Calculated properties

Fe3Si4 (010) in C2/m, #12, 3.6 Å film | r²SCAN | work function Φ: 4.4 eV
HfPtPd2, (100) film, about 10 Å thick ({110} on the underlying tetragonal axes), with Ag for the outermost Pd | vdW-DF3-opt1 | work function Φ: 4.7 eV
BiSb2Te4 in R-3m, #166, 2D sheet, 1 layer | BEEF-vdW | work function Φ: 4.5 eV
VHf4N4 (100) in I4/m, #87, 3.4 Å film | r²SCAN+SOC | work function Φ: 2.8 eV
NiCo3 (001) in Pmmn, #59, 12.8 Å film | r²SCAN+rVV10 | work function Φ: 4.9 eV
SnIn2AgSr (100) in I4mm, #107, 9.2 Å film | BEEF-vdW | work function Φ: 3.9 eV
Ag3Y2Ba (110) in P4/mmm, #123, 7.9 Å film | r²SCAN | work function Φ: 2.8 eV
Ba2Mg2Ga in C2/c, (001) surface, 11.2 Å film | GGA-PBEsol | work function Φ: 2.8 eV
Zn2CuPdBa4 (11-20) in P-6m2, #187, 11.2 Å film | HSE | work function Φ: 2.5 eV
Au3Ni4 (100) in I4/mmm, #139, 6.9 Å film | BEEF-vdW | work function Φ: 5.0 eV
Cu3ScY2 (101) in P4/mmm, #123, 9.6 Å film | GGA-PBEsol | work function Φ: 3.5 eV
ZnHf4Mg (110) in P4/mmm, #123, 8.9 Å film | r²SCAN | work function Φ: 3.9 eV
FeB-type HfSi in Pnma, (001) surface, 7.8 Å film | r²SCAN | work function Φ: 4.1 eV
Ni2Ca2Ge (100) in C2/c, #15, 8.9 Å film | r²SCAN | work function Φ: 2.8 eV
IrGeSe, thin film exposing the (001) face, about 14 Å thick (on the ordered crystal's own axes), with S for the outermost Se | GGA-PBEsol | work function Φ: 4.8 eV
CaAu3Sn3 in P21/m, (010) surface, 4.7 Å film | r²SCAN | work function Φ: 3.2 eV
Sc5CO5 (100) in C2/m, #12, 4.7 Å film | HSE | work function Φ: 2.1 eV
BaLa2Se3 in P-3m1, (10-10) surface, 15.0 Å film | HSE | work function Φ: 3.3 eV
ζ-V4C3 (11-20), 5.8 Å film | GGA-PBEsol | work function Φ: 4.0 eV
Ag2PO4 in Fddd, (001) surface, 8.9 Å film | HSEsol | work function Φ: 7.5 eV
Al3CuRu2 (110) in P4/mmm, #123, 8.6 Å film | HSE | work function Φ: 4.7 eV
InSnTe, Ga substituting for Sn in a sheet, 1 in 8 | r²SCAN (remark: doubtful) | work function Φ: 5.1 eV
ZnIrCrTi (110) in F-43m, #216, 10.7 Å film | GGA-PBEsol | work function Φ: 4.7 eV
Ir4FeRu4 (100) in I4/mmm, #139, 8.0 Å film | HSE (remark: doubtful) | work function Φ: 4.4 eV